Calculations on interstitial C solute at the asymmetric 52.2° Σ75 (3 -4 0)/(2 -11 10) boundary in fcc Cu (position 37 in the MLIP stability order of 70 sites (most stable = 1), coverage of 1.04 solute atoms per nm²) with DFT (PBEsol) (remark: not checked against measurements; may depend on the cell's size) yield a segregation energy from its most stable site in bulk Cu (negative if bound) of -0.52 eV.